{"formula": "Ca2 Sb2 Zn1", "sg": "Pnma, No. 62", "xc": "r2SCAN with spin–orbit coupling", "energy separation of the spin-split valence bands [meV]": 0.00, "k-linear spin-splitting coefficient of the valence band [eV Å]": 0.00, "energy separation of the spin-split conduction bands [meV]": 0.00, "spin-splitting strength α in the conduction band [eV Å]": 0.00}
{"formula": "C9H7NO2", "sg": "P21", "xc": "r2SCAN with spin–orbit coupling", "energy separation of the spin-split valence bands [meV]": 0.00, "energy separation of the spin-split conduction bands [meV]": 0.00}